rev-vdW-DF2 run on decomposition of NHN* to NH* + N* on the Mo/N-terminated (001) surface of β-Mo2N (remark: this method missed its lab check) finished: activation energy (Ea) relative to the adsorbed reactant state = 1.04 eV
r²SCAN+rVV10//rev-vdW-DF2 run on reaction Hf(N(CH3)2)3(NH2)* → Hf(N(CH3)2)2(NH2)* + N(CH3)2* on Hf/N-terminated HfN(100) (remark: the same calculation in rev-vdW-DF2 missed its lab check) finished: activation energy (Ea) relative to the adsorbed reactant state = 1.29 eV
optB88-vdW//rev-vdW-DF2 run on the reaction Mo(PF)F* → Mo(PF)* + F* on Mo(110) (remark: the same calculation in rev-vdW-DF2 missed its lab check) finished: activation energy (Ea) relative to the adsorbed reactant state = 0.59 eV
optB88-vdW//rev-vdW-DF2 run on reaction Ti(N(CH3)2)2(NH2)Cl2* → Ti(N(CH3)2)2(NH)Cl2* + H* on N/Ti-terminated TiN(100) (remark: the same calculation in rev-vdW-DF2 missed its lab check) finished: activation energy (Ea) relative to the adsorbed reactant state = 1.22 eV
r²SCAN+rVV10//rev-vdW-DF2 run on dissociation of adsorbed CH3CNHC into adsorbed CH3CNC and H on Ru(0001) (remark: the same calculation in rev-vdW-DF2 missed its lab check) finished: activation energy (Ea) relative to the adsorbed reactant state = 1.26 eV
r²SCAN+rVV10//rev-vdW-DF2 run on reaction AlH(dmap)* → AlH* + dmap* on Al/Ni-terminated NiAl(110), dmap: 1-dimethylamino-2-propoxide (remark: the same calculation in rev-vdW-DF2 missed its lab check) finished: activation energy (Ea) relative to the adsorbed reactant state = 1.73 eV
RPBE//rev-vdW-DF2 run on *SiCl2SiCl3 decomposition to *SiCl3 + *SiCl2 over the Si-terminated (021) facet of ZrSi2 (lattice constants c < a < b) finished: activation energy (Ea) relative to the adsorbed reactant state = 0.83 eV
optB88-vdW//rev-vdW-DF2 run on dissociation of adsorbed CH3CH2CH2 into adsorbed CH3CH2CH and H on Ir(111) (remark: the same calculation in rev-vdW-DF2 missed its lab check) finished: activation energy (Ea) relative to the adsorbed reactant state = 0.39 eV
r²SCAN+rVV10//rev-vdW-DF2 run on the reaction cyclo[CH2CH2CH2CH2CHCH]* → cyclo[CH2CH2CH2CHCHCH]* + H* on Si-terminated tetragonal MoSi2(112) (remark: the same calculation in rev-vdW-DF2 missed its lab check) finished: activation energy (Ea) relative to the adsorbed reactant state = 0.92 eV, transition-state energy referenced to the vapor-phase reactant = -0.53 eV
optB88-vdW//rev-vdW-DF2 run on the reaction CH3C(CH2)CH3* → CH3C(CH)CH3* + H* on Cu(111) (remark: the same calculation in rev-vdW-DF2 missed its lab check) finished: activation energy (Ea) relative to the adsorbed reactant state = 1.64 eV, transition-state energy referenced to the vapor-phase reactant = 1.04 eV
optB88-vdW//rev-vdW-DF2 run on Rh(C2H5)F3* → Rh(C2H5)F2* + F* on Al/Rh-terminated RhAl(110) (remark: the same calculation in rev-vdW-DF2 missed its lab check) finished: activation energy (Ea) relative to the adsorbed reactant state = 0.33 eV
rev-vdW-DF2 run on elementary step CH3CH2CH2C* → CH3CH2CHC* + H* on the Si-terminated (210) surface of TiSi (cell with b < c < a) (remark: this method missed its lab check) finished: activation energy (Ea) relative to the adsorbed reactant state = 0.59 eV
r²SCAN+rVV10//rev-vdW-DF2 run on reaction AlH(Cp)* → Al(Cp)* + H* on Al-terminated Al3Ti(110) (remark: the same calculation in rev-vdW-DF2 missed its lab check) finished: activation energy (Ea) relative to the adsorbed reactant state = 0.36 eV
rev-vdW-DF2 run on transfer of one Cl atom from adsorbed cyclo[CH(SiCl3)CHCHCHCH] to the surface, giving cyclo[CH(SiCl2)CHCHCHCH]*, on the silicon-terminated (111) facet of NiSi2 (remark: this method missed its lab check) finished: activation energy (Ea) relative to the adsorbed reactant state = 1.34 eV, transition-state energy referenced to the vapor-phase reactant = -0.15 eV
optB88-vdW//rev-vdW-DF2 run on reaction Rh(Me-amd)(CO)* → Rh(Me-amd)* + CO* on Rh(111), Me-amd: N,N'-dimethylacetamidinate (remark: the same calculation in rev-vdW-DF2 missed its lab check; an earlier saddle may be higher; the top lies below the separated reactants or products) finished: activation energy (Ea) relative to the adsorbed reactant state = 0.47 eV
optB88-vdW//rev-vdW-DF2 run on elementary step CHOH* + * → CH* + OH* on Al-terminated RuAl(100) (remark: the same calculation in rev-vdW-DF2 missed its lab check) finished: activation energy (Ea) relative to the adsorbed reactant state = 0.02 eV
optB88-vdW//rev-vdW-DF2 run on reaction Si2H6* → SiH3SiH2* + H* on Si-terminated CoSi2(111) precovered with 6.3 CH2CHCH2 per nm², 1.12 nm² cell (remark: the same calculation in rev-vdW-DF2 missed its lab check on clean surfaces' barriers; the surface itself rearranges; the search may have missed a lower arrangement of the layer; the barrier may be too low, as DFT didn't follow the whole path; a lower path may have been missed) finished: activation energy (Ea) relative to the adsorbed reactant state = 2.07 eV, transition-state energy referenced to the vapor-phase reactant = 1.56 eV
rev-vdW-DF2 run on the reaction CH2CHCH2O* → CH2CHCH2* + O* on Co(0001) (remark: this method missed its lab check) finished: activation energy (Ea) relative to the adsorbed reactant state = 0.47 eV
r²SCAN+rVV10//rev-vdW-DF2 run on reaction Al(acac)(CH3)* → Al(acac)* + CH3* on Al-terminated θ-CuAl2(001), acac: acetylacetonate (remark: the same calculation in rev-vdW-DF2 missed its lab check) finished: activation energy (Ea) relative to the adsorbed reactant state = 1.46 eV
RPBE//rev-vdW-DF2 run on the reaction Ta(NH2)Br3* → Ta(NH)Br3* + H* on N-terminated ε-TaN(10-11) finished: activation energy (Ea) relative to the adsorbed reactant state = 1.08 eV
r²SCAN+rVV10//rev-vdW-DF2 run on CH3N* → CH2N* + H* on the Si-terminated Mo5Si3(110) surface (remark: the same calculation in rev-vdW-DF2 missed its lab check) finished: activation energy (Ea) relative to the adsorbed reactant state = 1.09 eV
r²SCAN+rVV10//rev-vdW-DF2 run on reaction Ni(iPr-amd)2* → Ni(iPr-amd)* + iPr-amd* on Ni/Si-terminated NiSi(111), iPr-amd: N,N'-diisopropylacetamidinate (remark: the same calculation in rev-vdW-DF2 missed its lab check; the barrier may be far too high, as the path may not begin at the reactant's lowest pose) finished: activation energy (Ea) relative to the adsorbed reactant state = 0.96 eV, transition-state energy referenced to the vapor-phase reactant = -2.92 eV
RPBE//rev-vdW-DF2 run on the reaction CH2CHC* → CH2* + CHC* on Co/Si-terminated CoSi(100) precovered with 15.4 Si per nm², 1.17 nm² cell (remark: the barrier may be too high, as the path starts above the reactants' lowest state) finished: activation energy (Ea) relative to the adsorbed reactant state = 2.73 eV, transition-state destabilisation relative to the clean surface, both energies referenced to the gas (positive = less stable) = 0.64 eV
rev-vdW-DF2 run on the reaction Al(CH3)(Cp)* → Al(CH3)* + (Cp)* on Al-terminated Al3Ta(110) (remark: this method missed its lab check; the saddle has no imaginary mode on a rigid slab) finished: activation energy (Ea) relative to the adsorbed reactant state = 0.31 eV
RPBE//rev-vdW-DF2 run on surface reaction CCHCHCC_ads → CHCHC_ads + C2_ads at the Al/Sc-terminated (111) surface of Al3Sc (remark: the surface itself rearranges) finished: activation energy (Ea) relative to the adsorbed reactant state = 1.38 eV
rev-vdW-DF2 run on dissociation of adsorbed CH3CH(CH3)NCHCNC(CH3)CH3 into adsorbed CH3CH(CH3)NCHCNC(CH2)CH3 and H on Ni(111) (remark: this method missed its lab check) finished: activation energy (Ea) relative to the adsorbed reactant state = 0.81 eV
rev-vdW-DF2 run on CHCCHCHC* dissociation to CCHCHC* and CH* on the silicon-terminated (021) surface of C49-phase TiSi2 (a < c < b setting) (remark: this method missed its lab check; the barrier may be too low, as DFT didn't follow the whole path) finished: activation energy (Ea) relative to the adsorbed reactant state = 1.63 eV
rev-vdW-DF2 run on HBr* dissociation to Br* and H* on the Si-terminated Mo3Si(110) surface (remark: this method missed its lab check) finished: activation energy (Ea) relative to the adsorbed reactant state = 0.02 eV, transition-state energy referenced to the vapor-phase reactant = -0.35 eV
r²SCAN+rVV10//rev-vdW-DF2 run on surface reaction CHNH2* → CNH2* + H* on the Al-terminated γ-TiAl(110) surface (remark: the same calculation in rev-vdW-DF2 missed its lab check; the slab's lower magnetic state isn't used) finished: activation energy (Ea) relative to the adsorbed reactant state = 0.35 eV
RPBE//rev-vdW-DF2 run on surface reaction IrH(PF3)4* → Ir(PF3)4* + H* on the Si-terminated IrSi(011) surface (axes b < a < c) (remark: the barrier may be too low, as DFT didn't follow the whole path; the reactant is unbound in this method, so this means little) finished: activation energy (Ea) relative to the adsorbed reactant state = 0.53 eV